Calculated properties

Within DFT (PBEsol), Co$_{7}$Rh (P$\bar{6}$m2, hexagonal) is found to have a stiffness matrix element C13 of 138.7 GPa, a stiffness matrix element C33 of 461.9 GPa, a stiffness matrix element C44 of 108.5 GPa, a maximum local spin moment of 1.751 μB, a VRH Poisson's ratio of 0.290 and a longitudinal wave speed c$_{L}$ in a polycrystal of 6.396 km s⁻¹. PdFe$_{7}$ (I4/mmm, tetragonal) was studied in r2SCAN meta-GGA, where its stiffness matrix element C13 equals 150.6 GPa, its stiffness matrix element C33 equals 251.3 GPa, its stiffness matrix element C44 equals 96.52 GPa, its maximum local spin moment equals 2.992 μB, its orbital moment m$_{orb}$ of the most strongly magnetic element equals 0.044 μB and its VRH Poisson's ratio equals 0.324.